DFT results

| formula | space group | method | remark | result | experimental value |
|---|---|---|---|---|---|
| TlPt3Cs | P-3m1, trigonal | r2SCAN | - | magnetization M 0.00 μB per atom | - |
| K2MgHfSe4 | P2/c | HSE06 | - | calculated direct band gap 2.50 eV | - |
| GaOsMnCr | F-43m, cubic | r2SCAN | - | formation enthalpy -0.18 eV per atom | - |
| Ir3U2Si5 | Ibam, orthorhombic | r2SCAN | - | magnetization M 0.00 μB per atom | - |
| K3SeS2 | Immm, orthorhombic | r²SCAN+rVV10 | - | formation enthalpy -1.08 eV per atom | - |
| HgPbF6 | R-3, rhombohedral | PBE | - | calculated band gap Eg 1.31 eV | - |
| TiBaF5 | Imma, orthorhombic | r2SCAN | - | volume 15.7 Å³/atom | - |
| MnSr2OF5 | C2/m, monoclinic | r²SCAN+U | - | formation enthalpy -3.59 eV per atom | - |
| As2Te10Cl4 | P1, triclinic | HSE06 | - | calculated band gap Eg 1.25 eV | - |
| V2LiBr2Cl4 | Pnn2, orthorhombic | r2SCAN | - | formation enthalpy -1.59 eV per atom | - |
| CuNi3N | Pm-3m, cubic | PBE | - | volume 10.5 Å³/atom | - |
| Bi4Ti3La | Fmmm, orthorhombic | PBE | - | ρ 9.34 g/cc; E_hull (compound itself excluded from the hull) -51 meV atom⁻¹; E_coh 4.24 eV per atom; Fermi-level density of states 0.48 per eV per atom | - |
| VNiNaF6 | R3, rhombohedral | r²SCAN+U | - | ρ 3.62 g/cc; E_hull (compound itself excluded from the hull) 40 meV atom⁻¹ | - |
| TlSO3F | P21/m, monoclinic | rev-vdW-DF2 | - | formation enthalpy -1.50 eV per atom | - |
| Lu3NS3 | R3c | r2SCAN | - | formation enthalpy -2.10 eV per atom | - |
| (H3O)Br·H2O | Cm, monoclinic | r²SCAN+rVV10 | - | formation enthalpy -0.93 eV per atom | - |
| ordered SmMg1.5Zn0.5 | R-3m, rhombohedral | r2SCAN | 4f moments left out | magnetization M 0.00 μB per atom | - |
| BaCdC2O6 | P21/m, monoclinic | r2SCAN | - | formation enthalpy -1.95 eV per atom | - |
| PtLaP | P-6m2, hexagonal | PBEsol | - | volume 20.6 Å³/atom | - |
| LaF3 | P63/mmc, hexagonal | r2SCAN | - | G 35 GPa; Young's modulus E 96 GPa | LaF3 (P-3c1): shear modulus 46 GPa, Young's modulus 120 GPa |
| Tb2BaO4 | Pnma, orthorhombic | HSE06 | 4f levels left out | calculated band gap Eg 4.72 eV | - |
| AgErTe2 | P3m1, trigonal | r2SCAN | - | formation enthalpy -1.05 eV per atom | - |
| Bi2YbO4Cl | P4/mmm, tetragonal | PBEsol | - | Hubbard-I promotion energy of an f electron into empty conduction states 7.5 eV | - |
| Ir4U3Ge4 | P-4m2, tetragonal | r2SCAN | - | formation enthalpy -0.65 eV per atom | - |